crystal & symmetry & system & method & remark & result \\
\hline
NiPrC$_{2}$ & Amm2 & element: Ni & r2SCAN, harmonic & - & single-axis r.m.s. atomic displacement √⟨u²⟩ of Ni at T = 298 K (r2SCAN meta-GGA) 0.067 angstrom \\
(11$\bar{2}$0) SmNdO$_{3}$ surface & R$\bar{3}$ & - & r2SCAN+rVV10 & - & surface energy 1.34 J/m2 \\
Tl$_{2}$Li$_{5}$ & R$\bar{3}$m & - & r2SCAN, from the optical spectrum & - & free-carrier plasma energy 5.91 eV \\
Li6Mg2ZnSi3Te12 & I-4 & (105) surface & r²SCAN & may be polar & surface energy 0.39 J/m2 \\
TlPd$_{2}$Mg & Fm$\bar{3}$m & - & r²SCAN & - & mean atomic volume 17.2 Å^3/atom \\
(103) Cu$_{4}$LaP$_{3}$ surface & P4/nmm & - & r²SCAN & - & work function φ 3.59 eV \\
Al$_{2}$ScN$_{3}$ & Cmc2$_{1}$ & - & a fit to the RPA's screening (on r2SCAN's bands) & - & inverse screening length μ 1.39 Å⁻¹ \\
InNb$_{6}$Mg & Pm$\bar{3}$ & - & r²SCAN & - & magnetic moment per atom 0.00 μB per atom \\